Computed values

With PBEsol, we obtain for TaW$_{3}$ (space group No. 123) a calculated VBM–CBM gap of 0.0 eV.
With GW (G0W0@PBE), we obtain for Ti$_{4}$Pt$_{4}$In$_{2}$BiSb (space group No. 82) a calculated VBM–CBM gap of 0.9 eV.
With DD-r²SCANH, we obtain for Rb3PSe4 (space group I-43m) (on the lattice of Rb3SbSe4) a calculated VBM–CBM gap of 3.8 eV.
With B3PW91, we obtain for Zr$_{3}$N$_{2}$O$_{3}$ (space group No. 63) a calculated VBM–CBM gap of 4.4 eV.